First-principles data

HSE06 run on Cr1 Mo1 Nb6 (100) (space group I4/mmm, tetragonal), thickness t = 6.8 Å (remark: doubtful: the cells may be in different spin or electronic states, so their differences needn't come from the stated change) finished: electron work function = 4.54 eV
r2SCAN run on C3 N4 Nb3 Ti4 (space group I4mm, tetragonal), P substitutional on N (PN) (next to 1 Nb and 5 Ti), 12.5% P doping finished: cell parameter a = 3.125 angstrom, lattice parameter c = 30.80 angstrom, avg. dopant–NN distance (6 neighbors) = 2.264 angstrom, relative change in mean atomic volume = 3.856 %
HSEsol run on Ag3 Au4 In2 (100) (space group C2/m, monoclinic), thickness t = 8.8 Å (remark: doubtful: it includes the strain energy of another functional's geometry) finished: surface formation energy = 1.04 J/m²
PBEsol run on CuAgIn4As2Te4 (space group C222) (remark: doubtful: it relaxed to a cell whose proportions differ from the given one's by over 8%) finished: G_VRH = 19.34 GPa, aggregate Young's modulus Y (VRH) = 51.44 GPa, highest phonon frequency at q = 0 for the cell used in the calculation = 206.2 1/cm, excess enthalpy over a mechanical mixture of I-4m2 CuIn2AsTe2 and I-4m2 AgIn2AsTe2 = 0.248 meV per atom, Poisson's ratio (Hill) = 0.330, isotropic aggregate VP = 3.590 km/s
r2SCAN+rVV10 run on Pd4 Sc2 Y1 Zn1 (space group R-3m, rhombohedral), Ga substitutional on Zn (GaZn), substitution level 1/4 finished: energy of substitution = -0.31 eV
HSE12 run on Ba1 Ni2 Si1 (10-10) (space group P63/mmc, hexagonal), thickness t = 13.9 Å finished: computed energy gap = 0.00 eV
BEEF-vdW run on Al1 Rh4 Sc2 Tl1 (space group P4/mmm, tetragonal) finished: computed energy gap = 0.00 eV
r2SCAN+SOC run on Heusler ScPd2Al (space group Fm-3m), (110) surface, 8.9 Å film (remark: doubtful: it includes the strain energy of another functional's geometry) finished: surface formation energy = 1.36 J/m²